First-principles data

tetragonal Ni4 Sn2 Sr1 [No. 140] by r2SCAN -> total magnetic moment per atom 0.00 Bohr magnetons per atom
orthorhombic Ac1 Ga2 Mg4 [No. 65] by r2SCAN -> total magnetic moment per atom 0.00 Bohr magnetons per atom
rhombohedral F6 Hf1 Pd1 [No. 148] by r²SCAN+rVV10 -> total magnetic moment per atom 0.00 Bohr magnetons per atom
tetragonal Cr1 Nb7 O32 Si8 [No. 121] by r2SCAN -> total magnetic moment per atom 0.19 Bohr magnetons per atom
rhombohedral Al1 In24 S48 Sc7 [No. 146] by r²SCANh -> total magnetic moment per atom 0.00 Bohr magnetons per atom
tetragonal Ga2 O6 Sr3 [No. 139] by PBE0 -> total magnetic moment per atom 0.00 Bohr magnetons per atom
Zr2Sb [I4/mmm] by r2SCAN -> total magnetic moment per atom 0.00 Bohr magnetons per atom
TaNi3 [Pmmn] by r2SCAN -> total magnetic moment per atom 0.00 Bohr magnetons per atom
rhombohedral La2 P1 S1 [No. 166] by r²SCAN+rVV10 -> total magnetic moment per atom 0.00 Bohr magnetons per atom
orthorhombic Ag1 In1 Te3 Zn1 [No. 20] by HSEsol -> total magnetic moment per atom 0.00 Bohr magnetons per atom
LiAsN2 [Pna21] by r2SCAN -> total magnetic moment per atom 0.00 Bohr magnetons per atom
monoclinic Cu2 Fe1 Sc8 [No. 12] by r²SCAN+rVV10 -> total magnetic moment per atom 0.00 Bohr magnetons per atom
tetragonal Ba1 Si2 [No. 141] by r2SCAN -> total magnetic moment per atom 0.00 Bohr magnetons per atom
SrMg2N2 [P-3m1] by r²SCAN+rVV10 -> total magnetic moment per atom 0.00 Bohr magnetons per atom
LaNiO3 [Pnma] by r2SCAN -> total magnetic moment per atom 0.20 Bohr magnetons per atom
rhombohedral F6 Pd1 Pt1 [No. 148] by r²SCAN0 -> total magnetic moment per atom 0.25 Bohr magnetons per atom; vs observed: saturation moment per atom 0.212 μB (LiSbF6 type, 4.2 K, magnetization vs 1/H)
trigonal N1 Nb2 [No. 164] by r2SCAN -> total magnetic moment per atom 0.00 Bohr magnetons per atom
L21 MgNi2Sb by r2SCAN -> total magnetic moment per atom 0.00 Bohr magnetons per atom
LuCu6O8 [Fm-3m] by r²SCAN+U+rVV10 (remark: the magnetic order is undecided) -> total magnetic moment per atom 0.07 Bohr magnetons per atom
pre-perovskite PbTiO3 by r2SCAN -> total magnetic moment per atom 0.00 Bohr magnetons per atom
monoclinic Cs1 Sb1 Se2 [No. 14] by r2SCAN -> total magnetic moment per atom 0.00 Bohr magnetons per atom
La27Pt17Sn [P1] by r2SCAN -> total magnetic moment per atom 0.00 Bohr magnetons per atom
NdGaGe2O7 [P21/c] by r²SCAN+rVV10 (remark: 4f moments left out) -> total magnetic moment per atom 0.00 Bohr magnetons per atom
Bi7Ru16NbO48 [P-31m] by r2SCAN -> total magnetic moment per atom 0.00 Bohr magnetons per atom
cubic Ca1 In1 [No. 221] by r2SCAN -> total magnetic moment per atom 0.00 Bohr magnetons per atom
orthorhombic Mn3 O12 P3 Sr1 [No. 74] by r²SCAN+U -> total magnetic moment per atom 0.00 Bohr magnetons per atom
rhombohedral Fe2 O4 Si1 [No. 160] by r2SCAN -> total magnetic moment per atom 1.14 Bohr magnetons per atom
orthorhombic Co1 Hf4 N2 [No. 63] by r2SCAN (remark: the magnetic order is undecided) -> total magnetic moment per atom 0.00 Bohr magnetons per atom
rhombohedral Mg18 O27 Ti1 Zn8 [No. 166] by r²SCANh (remark: the magnetic order is undecided) -> total magnetic moment per atom 0.04 Bohr magnetons per atom
tetragonal Ge3 Sn1 [No. 115] by r2SCAN -> total magnetic moment per atom 0.00 Bohr magnetons per atom
CuBe35Se36 [Cm] by r2SCAN -> total magnetic moment per atom 0.00 Bohr magnetons per atom
Mn3Co4Si [I4/mmm] by r2SCAN -> total magnetic moment per atom 1.62 Bohr magnetons per atom